Calculated properties

Task: estimate the PBEsol + Landauer transport result for the bcc tungsten (110) junction containing 7 silicon atoms per square nanometre at the interface (listed in order from bottom to top, close-packed rows aligned in plane) (remark: the same calculation in r2SCAN missed its lab check on sharp joins of pure metals; an idealized interface; a lower structure may exist).
Answer: specific resistance 1.47 fΩ m², mean electron reflectance 56.8 % and Landauer conductance per unit area 0.3850 ×10¹⁵ S/m²

Q: What does LAK + Landauer transport give for the bcc Ta(110) / bcc Mo(110) junction (listed bottom to top, strain ≤ 2.4%, close-packed rows parallel) (remark: the same calculation in r2SCAN missed its lab check; an idealized interface)?
A: The specific resistance is 0.717 fΩ m², the R̄ (incident from bottom Ta) is 59.0 %, the average probability that an electron coming from the upper Mo is reflected is 37.7 % and the Landauer conductance per unit area is 0.6740 ×10¹⁵ S/m².

Task: estimate the r²SCAN + Landauer transport result for the asymmetric 70.5° tilt grain boundary about [110], (0 0 1)/(-2 2 1) in CsCl-type RuAl (remark: this method missed its lab check on pure metals' clean boundaries; without spin, though a magnetic state lies lower).
Answer: specific resistance 1.74 fΩ m², average electron reflection coefficient, incident from the (0 0 1) grain 68.6 %, average electron reflection coefficient, incident from the (-2 2 1) grain 70.8 % and Landauer conductance per unit area 0.4001 ×10¹⁵ S/m²

Task: estimate the PBEsol + spin-orbit coupling + Landauer transport result for the Σ19 (532)[-111] symmetric tilt grain boundary in bcc Ta (remark: the same calculation in r2SCAN missed its lab check; may depend on the cell's size).
Answer: specific resistance 0.632 fΩ m², mean electron reflectance 52.7 % and Landauer conductance per unit area 0.8335 ×10¹⁵ S/m²